Computed values

Task: estimate the r2SCAN+rVV10 result for C16H15NO4 (P-1).
Answer: formation enthalpy -0.24 eV/atom

Task: estimate the r²SCAN result for Cs2Sn(IO3)6 (R-3).
Answer: formation enthalpy -0.73 eV/atom

Task: estimate the r²SCAN result for Th2TlH4 (I4/mcm).
Answer: formation enthalpy -0.52 eV/atom

Task: estimate the r2SCAN+rVV10 result for Cs3KNa2Bi2 (P3m1).
Answer: formation enthalpy -0.52 eV/atom

Task: estimate the r²SCAN result for Y5GeP4 (I4/m).
Answer: formation enthalpy -1.63 eV/atom

Q: What does r2SCAN+rVV10 give for NaHgOsO4 (Cmcm)?
A: The formation enthalpy is -1.03 eV/atom.

Task: estimate the r²SCAN result for ZrCoSi2 (Immm).
Answer: formation enthalpy -0.71 eV/atom

Task: estimate the r²SCAN result for La5Sn3As (P63/mcm).
Answer: formation enthalpy -1.10 eV/atom

Q: What does r²SCAN give for Ni2CuZn4 (I4/mmm)?
A: The formation enthalpy is -0.14 eV/atom.

Q: What does r2SCAN+rVV10 give for CsRb2OCl (Amm2)?
A: The formation enthalpy is -1.57 eV/atom.

Q: What does r²SCAN give for Ca3MoN4 (Pmn21)?
A: The formation enthalpy is -1.21 eV/atom.

Task: estimate the r²SCAN result for RaTcH9 (P63/mmc).
Answer: formation enthalpy -0.28 eV/atom

Q: What does r²SCAN give for Pd6Au2B (Fm-3m)?
A: The formation enthalpy is -0.21 eV/atom.

Q: What does r2SCAN+rVV10 give for Ba3Nb2O7 (Cmmm)?
A: The formation enthalpy is -3.06 eV/atom.

Task: estimate the r²SCAN result for Na3In3SnS8 (R-3m).
Answer: formation enthalpy -0.99 eV/atom

Q: What does r²SCAN give for CeCoSb3 (Pbcm)?
A: The formation enthalpy is -0.59 eV/atom.

Task: estimate the r²SCAN result for BaSrCuSi3 (Fmmm).
Answer: formation enthalpy -0.51 eV/atom

Task: estimate the r²SCAN result for Ca2PdZn5 (Cmcm).
Answer: formation enthalpy -0.36 eV/atom

Q: What does r2SCAN+rVV10 give for C5H4Cl2Cu3N3 (P21/m)?
A: The formation enthalpy is -0.11 eV/atom.

Q: What does r2SCAN+rVV10 give for Ba2Y3Te6 (C2/m)?
A: The formation enthalpy is -1.82 eV/atom.

Q: What does r2SCAN+rVV10 give for Cs2KYbBr6 (Fm-3m)?
A: The formation enthalpy is -2.00 eV/atom.

Task: estimate the r²SCAN result for Hf3CoNi2Al3 (P-62m).
Answer: formation enthalpy -0.60 eV/atom

Q: What does r²SCAN give for MgVPt2 (P4/mmm)?
A: The formation enthalpy is -0.75 eV/atom.

Q: What does r²SCAN give for Ag5In2 (Cccm)?
A: The formation enthalpy is -0.03 eV/atom.